DFT results

compound & space group & system & method & remark & result \\
\hline
sinoite (Si$_{2}$N$_{2}$O) & - & F-N pair ($\mathrm{F_{O}}$–$\mathrm{N_{O}}$), charge +1, spin 1/2, about Cs symmetry, nucleus: O with 2 Si at 1.62 to 1.63 Å, 5.18 Å from the atom with the most spin, mean of 2 alike & PBEsol on HSE06 geometries & - & isotropic part of the ¹⁷O hyperfine tensor -2.95 MHz; anisotropic ¹⁷O hyperfine coupling constant b (A∥ = a + 2b) -0.72 MHz; electric quadrupole interaction constant eQV_zz/h of O-17 -4.93 MHz; Voronoi spin population of the atom 0.004 electrons \\
θ-Al$_{2}$O$_{3}$ & - & interstitial H atom ($\mathrm{H_{i}}$), charge +1, Cs symmetry, local vibrational mode: the highest of 2, mainly a stretch of O-H & HSE06 at r2SCAN's lattice & - & harm. freq. 3671 cm-1 \\
Mo(110)/amorphous SiO$_{2}$/Mo(110) with an excess of 1.8 O atoms nm⁻² & - & O atom (bonded to 1 Si at 1.66 Å and 3 Mo at 2.20 to 2.33 Å; 3.7 Å from the defect's centre; 1.7 Å into the amorphous SiO2 from the electrode's outer plane) at interstitial C (0.3 Å outside the electrode's outer plane) in a stack & r2SCAN & one small model of the interface; the stack has a lower, rebuilt form & Bader charge on O in the ground state -1.50 e; change in the atom's electron count on creating its core hole, for bands within about 1 eV of the Fermi level -0.01 \\
ordered In$_{0.25}$Al$_{0.75}$P & P$\bar{4}$3m & Bi atom occupying an In lattice site ($\mathrm{Bi_{In}}$), atomically ordered alloy & r2SCAN & - & Bader charge on Bi for defect charge state q = +2 0.80 e; Bader charge on Bi for defect charge state q = +1 0.81 e; Bader charge on Bi for defect charge state q = 0 0.82 e \\
MoO$_{2}$Cl$_{2}$ adsorbate on the Si termination of Mo$_{3}$Si(110) with an existing N(CH$_{3}$)$_{2}$ adlayer (3.7 N(CH$_{3}$)$_{2}$ nm⁻²) & - & A = 1.35 nm² & rev-vdW-DF2 & the layer rearranges into a higher form than its reference, and a lower one may exist; the search may have missed a lower arrangement of the layer & Bader charge on the adsorbate (net) -2.65 e; work-function difference between the surface with and without the adsorbate 0.61 eV; highest adsorbate normal-mode frequency (harmonic approximation) 631 cm-1 \\
gas-phase dissociative electron attachment e⁻ + Ga(NH2)(NHtBu)2 → Ga(NH2)(NHtBu)⁻ + NHtBu & - & - & r2SCAN-D4//ωB97X-D3(BJ) & not checked against measurements & thermodynamic threshold (T = 0 K) 1.80 eV \\
bixbyite In2O3 & Ia-3 & Tc on In's site, charge +2, spin 1, on the In site with 6 O at a mean 2.19 Å, about C2 symmetry, nucleus: Tc with 6 O at 1.90 to 2.13 Å, part of the defect and with the most spin & r2SCAN on HSE06 geometries & not checked against measurements & quadrupole coupling constant C$_{Q}$ of ⁹⁹Tc 37.5 MHz \\
EtSH adsorbed on bare 4H-SiC(11-20) & - & coverage 0.93 per nm², reacted: split into C2H5S (on Si) and H (on C), 1 S-H bond opened & RPBE-D3//r2SCAN+rVV10 & the same calculation in r2SCAN+rVV10 missed its lab check; other products may be lower & reactive chemisorption energy, gas-phase reference (negative = exothermic) -2.97 eV \\
a-InGaZnO (In:Ga:Zn = 5:1:3) & - & In atom (with a share of the trapped electrons; neighbours O at 2.13, 2.17, 2.31 and 2.51 Å; nearest metal In at 2.84 Å; 1.59 Å from the defect) at an O vacancy holding one H (charge -1; as H on metal; the missing O was bonded to 2 In and 2 Zn; nearest metals In at 1.6 Å, In at 2.0 Å, Zn at 2.1 Å, Zn at 3.2 Å and Zn at 3.5 Å) & HSE06 on r2SCAN geometries & such values missed their lab check, which had only other elements; a learned potential made the glass; metals trap two of the electrons, and in HSE06 such forms are almost never as stable as charge +1 & ¹¹⁵In quadrupole coupling C_Q (eQV_zz/h) 297 MHz; quadrupolar asymmetry 0.76 \\
amorphous Ga-Zn-O with Ga:Zn = 5:1 & - & Zn atom (bonded to 4 O; 3.60 Å from the defect) at interstitial H (charge -1; as H on metal; nearest metals Ga at 1.5 Å, Zn at 2.2 Å, Ga at 2.7 Å, Ga at 3.0 Å and Ga at 3.3 Å) & r2SCAN & not checked against measurements; a learned potential made the glass; usually not the lowest form at this charge; includes a lasting rearrangement of the glass; without the cell's charged background, about 0.2 eV higher per unit of positive charge; with the core hole its sign may differ & ΔE$_{B}$(Zn 1s, initial state) with respect to the pristine-film Zn average -0.57 eV; Zn 1s binding energy shift without final-state effects, relative to the same atom in the absence of the defect -0.08 eV \\
aqueous wet-etch step in which two HF together break the Zr-O bond of the ZrO$_{2}$ model Zr(OH)$_{3}$-OZr(OH)$_{3}$ & - & 1 M pre-complexed etchant, +3 explicit H2O, new metal-ligand bond forms first & r2SCAN-D4/SMD//B3LYP-D4 & this method missed its lab check; the vibrations don't confirm a saddle; includes the metal's uptake of water; the metal may hold too few waters; forms with a further bridge, which can be much lower, were left out & G(TS2) − G(separated reactants) for H transfer at 25 °C -105.1 kJ/mol \\
a-InGaZnO$_{4}$ (cooling rate 270 K/ps) & - & Ga atom (neighbours O at 1.91, 1.93, 2.05, 2.10 and 2.12 Å; H at 1.76 Å; nearest metal Ga at 2.99 Å; 1.76 Å from the defect) at an O vacancy with one H 3.6 Å away (charge -1; as H on metal; the missing O was bonded to 2 In and 1 Ga; the metals nearest to the vacant site are Zn at 1.5 Å, In at 1.9 Å, Zn at 2.1 Å, Zn at 2.6 Å and Ga at 3.0 Å) & LAK on r2SCAN geometries & such values missed their lab check; a learned potential made the glass; metals trap two of the electrons, and in HSE06 such forms are almost never as stable as charge +1; includes a lasting rearrangement of the glass & ⁷¹Ga C_Q 17.4 MHz; quadrupolar asymmetry 0.53 \\